Calculations on SnSiO4 in No. 82 (-0.5% biaxial strain in the (110) plane) with DFT (PBEsol) yield an ε_zz (z normal to the (110) plane) of 0.372 %. Calculations on Pb4MgSSe4 in No. 107 (+0.8% biaxial strain in the (110) plane) with DFT (PBE) yield an ε_zz (z normal to the (110) plane) of -0.157 %. With DFT-LDA, we obtain for tetragonal MoB (-2.4% biaxial strain in the (110) plane) an ε_zz (z normal to the (110) plane) of 1.371 %. With DFT (PBEsol), we obtain for CuTlSe2 in I-42d (-0.75% biaxial strain in the (110) plane) an ε_zz (z normal to the (110) plane) of 0.717 %. With r2SCAN meta-GGA, we obtain for VPbO3 in No. 99 (+1.6% biaxial strain in the (110) plane) an ε_zz (z normal to the (110) plane) of -0.546 %. Calculations on Zn2SSe in No. 115 (+1.6% biaxial strain in the (110) plane) with DFT (PBE) yield an ε_zz (z normal to the (110) plane) of -1.860 %. With DFT (PBE), we obtain for AlGaNi2 in No. 123 (+2% biaxial strain in the (110) plane) an ε_zz (z normal to the (110) plane) of -2.669 %. Calculations on tetragonal Pt2Si (+3.6% biaxial strain in the (110) plane) with DFT (PBEsol) yield an ε_zz (z normal to the (110) plane) of -1.865 %.